Computed values

Task: estimate the r2SCAN+rVV10 result for GaSn3Bi (space group P21/m).
Answer: ρ 7.79 g/cm3, formation energy with respect to competing phases 148 meV atom⁻¹, E_coh 3.05 eV per atom and DOS(EF) 0.47 per eV per atom

Q: What does r²SCAN give for the (02-1) surface of YWN2 (space group P-1)?
A: The surface energy is 1.1 J/m^2.

Q: What does r²SCAN give for TiAl3 (space group I4/mmm)?
A: The current spin polarization P (majority minus minority) is 0.00 %, the min. plasma freq. over all directions is 2.26 eV, the free-carrier plasma frequency along the direction where it is highest is 3.77 eV, the bulk resistivity times mean free path, ρ0λ is 21.4 10⁻¹⁶ Ω m², the ρλ along the best axis is 17.0 10⁻¹⁶ Ω m² and the ρ × λ (worst-case axis) is 44.2 10⁻¹⁶ Ω m².

Q: What does r2SCAN+rVV10 give for a neutral nitrogen vacancy defect (Vac_N) in La3AuN (space group Pnma) (in the nitrogen-rich limit)?
A: The E_form is 3.7 eV.

Q: What does r²SCAN give for Cd3BeTe4 (space group P-43m)?
A: The formation energy per atom is -0.5 eV per atom.

Task: estimate the the study of adsorption in BEEF-vdW (on RPBE's structures) result for the (110) surface of VMo4Si3 (space group I4/mcm) (slab: large).
Answer: standard deviation of the chlorine adsorption energy over the BEEF-vdW ensemble 0.15 eV

Task: estimate the HSE06 result for La3BiO7 (space group Cmcm).
Answer: calculated band gap 2.7 eV

Q: What does HSE06 give for HfXe15N16H16O48F32 (space group Cm)?
A: The calculated band gap is 2.8 eV.